Task: estimate the DFT-r2SCAN result for V6NiRu in Pm-3.
Answer: reflectance (450 nm) 62 %, reflectance (550 nm) 64 %, reflectance (633 nm) 68 % and reflectance (650 nm) 68 %

Q: What does DFT-r2SCAN give for SrMnIrSi2 in I-4m2?
A: The reflectance (450 nm) is 41 %, the reflectance (550 nm) is 47 %, the reflectance (633 nm) is 45 % and the reflectance (650 nm) is 45 %.

Task: estimate the DFT-r2SCAN result for Hf4PN3 in P6_3/mmc.
Answer: reflectance (450 nm) 63 %, reflectance (550 nm) 76 %, reflectance (633 nm) 70 % and reflectance (650 nm) 70 %

Q: What does DFT-r2SCAN give for Y3Zn2Si3 in Cmcm?
A: The reflectance (450 nm) is 46 %, the reflectance (550 nm) is 48 %, the reflectance (633 nm) is 43 % and the reflectance (650 nm) is 44 %.

Task: estimate the DFT-r2SCAN result for La3MgAl8 in R3m.
Answer: reflectance (450 nm) 65 %, reflectance (550 nm) 67 %, reflectance (633 nm) 67 % and reflectance (650 nm) 67 %

Q: What does DFT-r2SCAN give for Hf2CP in P6_3/mmc?
A: The reflectance (450 nm) is 41 %, the reflectance (550 nm) is 40 %, the reflectance (633 nm) is 43 % and the reflectance (650 nm) is 43 %.

Q: What does DFT-r2SCAN give for La3Ni2Ag2Si4 in Immm?
A: The reflectance (450 nm) is 40 %, the reflectance (550 nm) is 43 %, the reflectance (633 nm) is 40 % and the reflectance (650 nm) is 40 %.

Q: What does DFT-r2SCAN give for YSc2Al6 in P6/mmm?
A: The reflectance (450 nm) is 53 %, the reflectance (550 nm) is 49 %, the reflectance (633 nm) is 53 % and the reflectance (650 nm) is 53 %.